compound, space group, system, method, remark, isotropic ⁶⁹Ga hyperfine coupling a [MHz], axial ⁶⁹Ga hyperfine coupling b (A∥ = a + 2b) [MHz]
zinc-blende gallium(III) phosphide, "F4̄3m, no. 216", "Te–H complex (Te(P)–Hᵢ), charge +1, spin 1/2, about Cs symmetry, nucleus: Ga with 4 P at 2.36 to 2.62 Å, with the most spin", r2SCAN on HSE06 geometries, this charge is never the stable one; the isotropic part lacks core polarization; in a test radical the isotropic part was over 25% off the all-electron value, 1158, 65.0
hexagonal gallium(III) nitride, -, "Fe–Si complex (Fe(Ga)–Si(Ga)), charge +1, spin 5/2, about C1 symmetry, nucleus: Ga with 4 N at 1.94 to 1.96 Å, 3.2 Å from the atom with the most spin", DD-PBE0 on HSE06 geometries, the isotropic part lacks core polarization, 6.62, 1.08
monoclinic gallium(III) oxide, -, "Ca–vacancy complex (Ca(Ga)–V(O)), charge +3, spin 1, on the Ga site with 4 O at a mean 1.84 Å and the O site with 3 Ga at a mean 1.91 Å, about C1 symmetry, nucleus: Ga with 4 O at 1.82 to 1.86 Å, 3.38 Å from the atom with the most spin", r2SCAN on HSE06 geometries, the isotropic part lacks core polarization; in a test radical the isotropic part was over 25% off the all-electron value, -10.4, 0.30
periclase (magnesia), -, "Ga–Sc complex (Ga(Mg)–Sc(Mg)), charge -1, spin 1/2, about C2v symmetry, nucleus: Ga with 6 O at 2.19 to 2.44 Å, part of the defect, 2.71 Å from the atom with the most spin", DD-PBE0 on HSE06 geometries, the isotropic part lacks core polarization, -611, -8.76